With DFT-r2SCAN, we obtain for ruthenium (space group No. 225) (constant hydrostatic P = −2 GPa, tension ∥ [100], other σij relaxed, σ and ε referenced to the state under P alone) a stiffness of the softest long-wavelength acoustic wave (at 5% tensile strain) of 120.8 GPa.